Simulation summary

Formula; System; Theory; Remark; Thermochemical threshold energy at 0 K [eV]
gas-phase ion-pair formation e⁻ + SiH3(NMe2) → SiH2(NMe2)⁺ + H⁻ + e⁻; -; ωB97M-V//ωB97X-D3(BJ); not checked against measurements; 9.22
the gas-phase ion-pair formation e⁻ + nPrOH → C2H5⁻ + CH2OH⁺ + e⁻; parent molecule: 1-propanol; ωB97M-V//ωB97X-D3(BJ); not checked against measurements; 11.33
gas-phase dissociative electron attachment e⁻ + Te(vinyl) → Te + C2H3⁻; -; ωB97M-V//ωB97X-D3(BJ); not checked against measurements; 1.96
gas-phase dissociative electron attachment e⁻ + SiCl4(PMe3) → SiCl4⁻ + PMe3; -; PBE0-D3(BJ)//ωB97X-D3(BJ); not checked against measurements; -0.45
dissociative electron attachment to gas-phase Ga(AsH3) giving Ga⁻ + AsH3; -; CCSD(T)//ωB97X-D3(BJ); "not checked against measurements; an atom's spin-orbit lowering may be too small"; -0.15
gas-phase dissociative electron attachment e⁻ + MoO(OEt) → Mo(OEt)⁻ + O; -; B2GP-PLYP-D3(BJ)//ωB97X-D3(BJ); not checked against measurements; 6.34
gas-phase dissociative ionization e⁻ + Fe(C4H6)(CO) → Fe(CO) + 1,3-C4H6⁺ + 2 e⁻; ligand: butadiene; B2GP-PLYP-D3(BJ)//ωB97X-D3(BJ); "not checked against measurements; a ground state's spin is unsure"; 11.08
gas-phase dissociative electron attachment e⁻ + GeH2(NCMe) → GeH(NCMe)⁻ (as loosely held pieces) + H; NCMe: acetonitrile; PBE0-D3(BJ)//ωB97X-D3(BJ); not checked against measurements; 1.87
gas-phase dissociative electron attachment e⁻ + MoCp(allyl)(CO)2 → MoCp(allyl)(CO)⁻ + CO; -; B2GP-PLYP-D3(BJ)//ωB97X-D3(BJ); not checked against measurements; 0.94
the gas-phase dissociative electron attachment e⁻ + SbCl2(SH) → SbCl2 + SH⁻; -; ωB97M-V//ωB97X-D3(BJ); not checked against measurements; 0.29
appearance of O⁺ from gaseous IO2 under electron impact (co-products: IO + 2 e⁻); -; ωB97M-V//ωB97X-D3(BJ); not checked against measurements; 16.00
dissociative electron attachment to gas-phase TaHCl3 yielding H⁻ and TaCl3; -; ωB97M-V//ωB97X-D3(BJ); "not checked against measurements; a ground state's spin is unsure; spin-contaminated"; 2.02
the gas-phase dissociative ionization e⁻ + InBrI → InI⁺ + Br + 2 e⁻; -; B2GP-PLYP-D3(BJ)//ωB97X-D3(BJ); not checked against measurements; 10.24
gas-phase electron–TaOCl collision process yielding the TaCl⁺ fragment ion, a neutral O atom and 2 free electrons; -; CCSD(T)//ωB97X-D3(BJ); "not checked against measurements; a large triples correction; a ground state's spin is unsure; lacks the spin-orbit correction"; 15.41
gas-phase dissociative ionization e⁻ + AlCl2(OSiMe3) → AlCl(OSiMe3)⁺ (rearranged) + Cl + 2 e⁻; -; PBE0-D3(BJ)//ωB97X-D3(BJ); not checked against measurements; 11.64
the gas-phase dissociative ionization e⁻ + NiCl(NH2) → Ni(NH2)⁺ + Cl + 2 e⁻; -; ωB97M-V//ωB97X-D3(BJ); not checked against measurements; 11.78
the gas-phase ion-pair formation e⁻ + TeOBr2 → TeBr2⁺ + O⁻ + e⁻; -; PBE0-D3(BJ)//ωB97X-D3(BJ); not checked against measurements; 10.58
gas-phase dissociative electron attachment e⁻ + GaH2(NHMe) → GaH(NHMe) + H⁻; -; CCSD(T)//ωB97X-D3(BJ); not checked against measurements; 2.79
gas-phase electron-impact dissociative ionization e + Mo(O2CH)3 → Mo(O2CH)2⁺ + O2CH + 2e; -; ωB97M-V//ωB97X-D3(BJ); not checked against measurements; 12.16
the gas-phase ion-pair formation e⁻ + AlMe2(OAc) → AlMe2⁺ + OAc⁻ + e⁻; -; B2GP-PLYP-D3(BJ)//ωB97X-D3(BJ); not checked against measurements; 8.91
gas-phase dissociative ionization e⁻ + TaCl4(dmae) → TaCl4⁺ + dmae + 2 e⁻; dmae: 2-dimethylaminoethoxo; r²SCAN-D4//ωB97X-D3(BJ); not checked against measurements; 11.66
the gas-phase dissociative ionization e⁻ + TiCpMe → TiMe + Cp⁺ + 2 e⁻; -; CCSD(T)//ωB97X-D3(BJ); not checked against measurements; 13.05
the gas-phase dissociative electron attachment e⁻ + Rh(hfac)(C2H4) → Rh(hfac)⁻ + C2H4; hfac: hexafluoroacetylacetonato; B2GP-PLYP-D3(BJ)//ωB97X-D3(BJ); not checked against measurements; 0.50
Cl atom elimination from InCl2(OCH2CF3) upon gas-phase electron capture to leave the InCl(OCH2CF3)⁻ anion; -; ωB97M-V//ωB97X-D3(BJ); not checked against measurements; 0.41